First-principles data

[PBEsol] CdHg3S3Te (R3m): C44 = 12.51 GPa, Hill-averaged Poisson ratio = 0.377, aggregate compressional wave velocity VP = 3.210 km s⁻¹, polycrystalline transverse sound velocity = 1.428 km s⁻¹, ΘD (elastic) = 159.0 K
[LDA] Tl2CuMnCl6 (C2/m), spins parallel: largest atomic spin magnetic moment = 3.586 μB
[MACE-MPA-0 (machine-learned potential)] Cs2KAg3O6 (C2/m) (remark: without LO-TO splitting): maximum zone-center phonon frequency (no LO-TO splitting) = 471 cm^-1
[PET-OMat-S (machine-learned potential)] Sc8AsP3Sb4 (I4/mmm): volume per atom = 22.5 Å^3/atom
[HSE06] Os5Ir (Amm2): computed band-gap energy = 0.00 eV
[HSE12s] AuCd2InSe4 (I-42m): computed band-gap energy = 0.71 eV
[LDA] NaCu2LaP2 (P-3m1) (remark: doubtful: it includes the strain energy of another functional's geometry): formation energy = -0.72 eV atom⁻¹
[r²SCAN] CaRuPb2O6 (R-3), R-3 order with 50% unlike pairs: net magnetization = 0.21 μ_B/atom
[HSE06] Sc5Ag4Zn (P4/mmm), -3% uniaxial strain along [110]: volume per atom = 19.7 Å^3/atom
[LDA] C10H10F6BrN2P (C2/m): hole conductivity effective mass (directional harmonic mean) = 2.525 m_0
[HSE03] TiC (titanium monocarbide) (P-6m2): computed band-gap energy = 0.00 eV
[PBEsol] hexagonal gadolinium(III) oxide: largest atomic spin magnetic moment = 6.778 μB, energy difference ΔE with respect to the C2/m phase = 6.71 meV per atom
[PET-MAD-S 1.6 (machine-learned potential)] IF3 (P-1) (remark: doubtful: it includes the strain energy of another functional's geometry): formation energy = -1.44 eV atom⁻¹
[HSE06] ordered Mg0.25Hg0.5Zn0.25Te (Pmm2): computed band-gap energy = 1.12 eV
[sX-LDA] B6NP4As (P3m1): computed band-gap energy = 0.70 eV
[PET-OMat-S (machine-learned potential)] NiSn2Bi (P2_1/m) (remark: doubtful; without LO-TO splitting): maximum zone-center phonon frequency (no LO-TO splitting) = 136 cm^-1